r²SCAN+rVV10 gives ScSn3Bi5 [P3m1] a ρ_calc of 7.97 g/cm3, an energy above the convex hull of competing phases of 36 meV atom⁻¹, an E_coh of 3.19 eV/atom and a Fermi-level density of states of 0.12 per eV per atom.
r²SCAN predicts that a (111)-oriented surface of Li2Pb2S3 [C2/m, No. 12] has a surface formation energy of 0.26 J/m2.
r²SCAN predicts that ScOsO4 [P21212, No. 18] has a maximum altermagnetic splitting ΔE_max of 0.26 eV, an average AM spin splitting of 0.051 eV and an energy of the lowest non-altermagnetic order relative to the lowest altermagnetic order of 0.7 meV per magnetic atom.
r²SCAN gives the (001) surface of FeNi2Ge2As [Pnma] a vacuum work function of 4.74 eV.
r²SCAN gives NiRuCuZn3 [Amm2, No. 38] a G-modulus of 67 GPa and an elastic modulus of 178 GPa.
r²SCANh gives HgNi3O4 [P-3m1, No. 164] a volume of 10.7 A^3/atom.
r²SCAN+rVV10 predicts that HgMnTe [P4/nmm, No. 129] has a G-modulus of 9 GPa and an elastic modulus of 24 GPa.
r²SCAN gives Ti2CrSn4 [Pbcm] an E_form of -0.16 eV/atom.